Computed values

YNb₂Ge₂ in I4/mmm by r2SCAN => distance between nearest germanium atoms 2.47 angstrom, Nb–Ge nearest-neighbor distance 2.68 angstrom, Y–Ge nearest-neighbor distance 3.11 angstrom
TmPdAs in Pnma by r2SCAN => Pd–As nearest-neighbor distance 2.59 angstrom, Tm–As nearest-neighbor distance 2.86 angstrom
ordered CoSb₀.₅As₀.₅ in Pmma by r2SCAN => Co–As nearest-neighbor distance 2.47 angstrom, Co–Sb nearest-neighbor distance 2.50 angstrom
ScCu6Ga4 in P-6m2 by r2SCAN => Cu–Ga nearest-neighbor distance 2.36 angstrom, Sc–Ga nearest-neighbor distance 2.97 angstrom